First-principles data

compound	case	functional	remark	result
amorphous Al$_{2}$O$_{3}$ on an amorphous SiO$_{2}$ substrate	Al atom (bonded to 1 H at 1.62 Å, 3 O at 1.77 to 2.10 Å and 1 Si at 2.43 Å; bonded to the added H; 2.1 Å into the amorphous Al2O3 from the interface) at an O vacancy with added H (charge -1; 1.2 Å into the amorphous Al2O3 from the interface) in a stack	r2SCAN ΔSCF on HSE06 geometries	atoms' shifts narrowly missed their lab check; one small model of the interface; atoms move off their sites; the frozen core made Al's shifts 12% off in test molecules	Al 2p BE shift (reference: mean peak position inside the amorphous Al$_{2}$O$_{3}$, defect absent) -1.76 eV
amorphous Al2O3 between W(110) electrodes with 6.2 more O per nm²	Al atom (bonded to 3 O at 1.76 to 1.79 Å and 1 W at 2.81 Å; 3.3 Å from the defect's centre; 2.6 Å into the amorphous Al2O3 from the electrode's outer plane) at Cl on O's site (1.8 Å into the amorphous Al2O3 from the electrode's outer plane) in a stack	PBEsol ΔSCF on r2SCAN geometries	atoms' shifts narrowly missed their lab check; one small model of the interface; the stack has a lower, rebuilt form; includes a wider rearrangement of the stack; atoms move off their sites; the frozen core made Al's shifts 12% off in test molecules	Al 2p core-level shift (CLS) referenced to the same atom in the defect-free cell -1.34 eV; Al 2p chemical shift due to initial-state effects, relative to the same atom in the defect-free system -0.45 eV; final-state (screening) contribution to the Al 2p binding energy shift relative to the same atom in the defect-free structure -0.89 eV
sapphire (Al$_{2}$O$_{3}$)	$\mathrm{N_{O}}$–$\mathrm{C_{O}}$ center, charge -1, atom: Al with 4 O at 1.82 to 2.29 Å, 1 N at 1.83 Å and 1 C at 1.94 Å, 1.8 Å from the defect	r2SCAN ΔSCF	such values missed their lab check, which had only other elements	Al 2p binding energy shift with respect to the pristine bulk -1.84 eV; Al 2p BE shift due to initial-state effects, relative to the perfect lattice -1.61 eV; screening contribution to the Al 2p binding-energy shift with respect to the pristine crystal -0.23 eV
wurtzite AlN	$\mathrm{Va_{N}}$–$\mathrm{Zn_{Al}}$ center, charge 0, atom: Al with 3 N at 1.87 to 1.88 Å, 1.9 Å from the defect	r2SCAN ΔSCF	such values missed their lab check, which had only other elements	Al 2p binding energy shift with respect to the pristine bulk 0.24 eV; Al 2p BE shift due to initial-state effects, relative to the perfect lattice 0.67 eV; screening contribution to the Al 2p binding-energy shift with respect to the pristine crystal -0.43 eV